First-principles data

crystal	space group	case	functional	remark	electron effective mass [m_e]	expt.
Sc5GaN6	P-6m2, hexagonal	under uniaxial strain of +3% in the [0001] direction	PBEsol	-	0.53	-
ordered ZnS0.5Se0.5	P3m1, trigonal	-	r2SCAN	-	0.17	-
ZrSiC2	P3m1	-	SCAN	doubtful	0.26	-
SnHfSrBaO6	Pmmm, orthorhombic	under uniaxial strain of +1.6% in the [010] direction	LDA	-	0.34	-
YCrO3	Pnma	+2% biaxial strain in the (100) plane	PBE	not the ground state; doubtful: the k-points may have missed a band edge, or a crossing of bands	2.47	-
orthorhombic MgSiN2	Pna21	-0.8% biaxial strain in the (001) plane	PBE	-	0.35	-
Ta3VO10	Pm	+3% biaxial strain in the (001) plane, other dimensions held	PBEsol	doubtful	3.93	-
calcite (CaCO3)	-	(0001) plane strained biaxially by +1.6%	r2SCAN	-	1.72	-
K3PS2Se2	Fmm2, orthorhombic	-	PBE	-	0.91	-
Ga2InP3	R3, rhombohedral	under 3 GPa	TASK	-	0.19	-
AlB7N8	Cmm2	-1% uniaxial strain along [100]	PBE+D3(BJ)	doubtful	0.78	-
InGaBN3	Amm2, orthorhombic	-	LDA	-	0.21	-
InAl7P5As3	Cm	-	PBE	doubtful	0.35	-
ordered BaZr0.5Ti0.5O3	P4/mmm, tetragonal	(100) plane strained biaxially by +3%	PBE	-	0.64	-
ordered Mg2Sn0.5Si0.5O4	F-43m, cubic	(001) plane strained biaxially by +3%	PBE	-	0.31	-
ordered Mg2Cd0.5Zn0.5As2	Pm, monoclinic	(100) plane strained biaxially by -1.5%	GLLB-SC	-	0.10	-
Pt2CsS3	R-3m, rhombohedral	-	PBEsol	-	0.50	-
CaKCO3F	P-6m2, hexagonal	-	revTPSS	-	0.60	-
PbSrHfSnO6	Pmmm	at 9 GPa	vdW-DF-cx	doubtful	0.51	-
GeSi4	R3m	+2% uniaxial strain along [0001]	LDA	-	0.27	-
ZrTeO4	Cmmm, orthorhombic	-	mBJ	-	0.49	-
ScPbSe2I	I-4m2	-	LDA	-	0.23	-
ordered Rb0.5Li0.5F	C2/c, monoclinic	-	PBE	-	0.54	-
alpha-PbO2-type MgH2	-	-	TPSS	-	0.54	-
Hf3ZrO8	C2/m	-3% biaxial strain in the (001) plane, other dimensions held	PBE	-	0.66	-
Pb2ZrTiO6	Pmm2	-	LDA	doubtful	1.12	-
LiPS3	C2/m	-	mBJ	-	1.60	-
ScTaO4	P21/c	-	PBEsol	-	1.36	-
BiIn3Se3Te3	-	sheet	rSCAN	-	0.53	-
TaVO4	Cmc2_1, orthorhombic	-	PBE+U	-	1.28	-
MgZn3GeO6	R3m	-	PBE	doubtful: the gap is so narrow that the bands may be inverted	0.14	-
TiO2	Pnma, orthorhombic	-	r2SCAN	-	2.28	TiO2 (anatase, I41/amd): electron mass = 1 m_e (smallest effective mass, slightly oxygen-deficient)